| Formula | Space group | Case | Method | Remark | Result | measured |
|---|---|---|---|---|---|---|
| monoclinic LaTaO4 | P21/c | Mo substituting for Ta, 1 in 4 | PBE | doubtful | maximum local spin moment 0.424 μB | - |
| (010)-oriented alpha-SnS surface | - | d<sub>slab</sub> = 6.0 Å | PBE | - | ionization potential (IP) 5.13 eV | SnS (Pnma): ionisation energy = 4.71 eV (single crystal, 300 K, XPS) |